First-principles data

gaseous Pt(CO)3(CNMe), name: tricarbonyl(methyl isocyanide)platinum
functional: binary-encounter-Bethe (BEB) theory on G0W0 levels//ωB97X-D3(BJ)
remark: not checked against measurements
electron-impact total ionization cross section (TICS) at 10 eV: 0.780 Å²
electron-impact total ionization cross section (TICS) at 12 eV: 1.91 Å²
electron-impact total ionization cross section (TICS) at 15 eV: 3.68 Å²
electron-impact total ionization cross section (TICS) at 20 eV: 8.04 Å²
electron-impact total ionization cross section (TICS) at 30 eV: 15.0 Å²
electron-impact total ionization cross section (TICS) at 50 eV: 21.1 Å²

gaseous CBrI, name: bromoiodomethylene
functional: binary-encounter-Bethe (BEB) theory on G0W0 levels//ωB97X-D3(BJ)
remark: not checked against measurements
electron-impact total ionization cross section (TICS) at 10 eV: 0.130 Å²
electron-impact total ionization cross section (TICS) at 12 eV: 1.06 Å²
electron-impact total ionization cross section (TICS) at 15 eV: 3.01 Å²
electron-impact total ionization cross section (TICS) at 20 eV: 5.93 Å²
electron-impact total ionization cross section (TICS) at 30 eV: 9.40 Å²
electron-impact total ionization cross section (TICS) at 50 eV: 11.6 Å²

gaseous PtS, name: platinum monosulfide
functional: binary-encounter-Bethe (BEB) theory on Hartree-Fock orbitals with an ωB97M-V threshold
remark: not checked against measurements
electron-impact total ionization cross section (TICS) at 10 eV: 0.131 Å²

gaseous GeHMeCl, name: chlorohydrido(methyl)germanium
functional: binary-encounter-Bethe (BEB) theory on G0W0 levels//ωB97X-D3(BJ)
remark: not checked against measurements
electron-impact total ionization cross section (TICS) at 10 eV: 0.177 Å²
electron-impact total ionization cross section (TICS) at 12 eV: 0.554 Å²
electron-impact total ionization cross section (TICS) at 15 eV: 1.98 Å²
electron-impact total ionization cross section (TICS) at 20 eV: 4.70 Å²
electron-impact total ionization cross section (TICS) at 30 eV: 8.22 Å²
electron-impact total ionization cross section (TICS) at 50 eV: 10.6 Å²

gaseous WCl3, name: tungsten trichloride
functional: binary-encounter-Bethe (BEB) theory on G0W0 levels//ωB97X-D3(BJ)
remark: not checked against measurements
electron-impact total ionization cross section (TICS) at 10 eV: 0.246 Å²
electron-impact total ionization cross section (TICS) at 12 eV: 0.695 Å²
electron-impact total ionization cross section (TICS) at 15 eV: 2.70 Å²
electron-impact total ionization cross section (TICS) at 20 eV: 6.66 Å²
electron-impact total ionization cross section (TICS) at 30 eV: 11.5 Å²
electron-impact total ionization cross section (TICS) at 50 eV: 15.1 Å²

gaseous Se(OH)2, name: dihydroxoselenium
functional: binary-encounter-Bethe (BEB) theory on G0W0 levels//ωB97X-D3(BJ)
remark: not checked against measurements
electron-impact total ionization cross section (TICS) at 10 eV: 0.149 Å²
electron-impact total ionization cross section (TICS) at 12 eV: 0.520 Å²
electron-impact total ionization cross section (TICS) at 15 eV: 1.36 Å²
electron-impact total ionization cross section (TICS) at 20 eV: 3.02 Å²
electron-impact total ionization cross section (TICS) at 30 eV: 5.42 Å²
electron-impact total ionization cross section (TICS) at 50 eV: 7.51 Å²

gaseous Al(OMe)2, name: dimethoxoaluminium
functional: binary-encounter-Bethe (BEB) theory on G0W0 levels//ωB97X-D3(BJ)
remark: not checked against measurements
electron-impact total ionization cross section (TICS) at 10 eV: 0.212 Å²
electron-impact total ionization cross section (TICS) at 12 eV: 0.752 Å²
electron-impact total ionization cross section (TICS) at 15 eV: 1.99 Å²
electron-impact total ionization cross section (TICS) at 20 eV: 4.68 Å²
electron-impact total ionization cross section (TICS) at 30 eV: 8.59 Å²
electron-impact total ionization cross section (TICS) at 50 eV: 11.9 Å²

gaseous MoCl5(hmds), name: (bis(trimethylsilyl)amido)pentachloromolybdenum
functional: binary-encounter-Bethe (BEB) theory on G0W0 levels//ωB97X-D3(BJ)
remark: not checked against measurements
electron-impact total ionization cross section (TICS) at 10 eV: 0.0624 Å²
electron-impact total ionization cross section (TICS) at 12 eV: 1.95 Å²
electron-impact total ionization cross section (TICS) at 15 eV: 8.07 Å²
electron-impact total ionization cross section (TICS) at 20 eV: 20.6 Å²
electron-impact total ionization cross section (TICS) at 30 eV: 37.2 Å²
electron-impact total ionization cross section (TICS) at 50 eV: 49.5 Å²